Computed values

When S on the N site (S_N) in WC-type niobium(III) nitride (25% S doping) is calculated with LAK, the electronic density of states near the Fermi level (within about 0.4 eV) is 0.234 states/eV per atom.
We ran GGA-PBE on Ba2TiNbO6 (space group P4/mmm) and found that its electronic density of states near the Fermi level (within about 0.4 eV) is 0.218 states/eV per atom.
We ran r2SCAN+rVV10+SOC on the neutral La self-interstitial (La_i) in La5Sb3 (space group P6_3/mcm) (32-atom simulation cell) and found that its electronic density of states near the Fermi level (within about 0.4 eV) is 0.922 states/eV per atom.
When a Zn substitutional (Zn_Cu) (site 1 of 2) in 4H-copper (space group P6_3/mmc) (2.78% Zn doping) is calculated with GGA-PBE, the electronic density of states near the Fermi level (within about 0.4 eV) is 0.325 states/eV per atom.
We ran PBE+D3(BJ) on Ga2NP (space group P3m1) and found that its electronic density of states near the Fermi level (within about 0.4 eV) is 0.068 states/eV per atom.
We ran BLYP on Si3C (space group P-4m2) and found that its electronic density of states near the Fermi level (within about 0.4 eV) is 0.091 states/eV per atom.
When Cl on the O site (Cl_O) in a sheet of vanadium(III) oxide bromide (VOBr) (25% Cl doping) is calculated with GGA-PBEsol, the electronic density of states near the Fermi level (within about 0.4 eV) is 0.641 states/eV per atom, the spin polarization around the Fermi energy is 85.74 %, the net μ_spin per cell is 9 μB and the largest on-site spin moment is 1.755 μB.
We ran GGA-PBE on MgCuAl2 (space group Cmcm) and found that its electronic density of states near the Fermi level (within about 0.4 eV) is 0.270 states/eV per atom.